We ran r2SCAN+rVV10 on Ru(EtCp)2 adsorbed on bare monoclinic HfO2(-111) (intact molecule, surface coverage 0.76 nm^-2) and found that its shortest C-Hf bond length between adsorbate and surface is 2.91 angstrom, its largest Ru-C bond length change upon adsorption is 0.033 angstrom, its maximum change in C–C bond length upon adsorption is 0.020 angstrom and its largest C-H bond length change upon adsorption is 0.011 angstrom.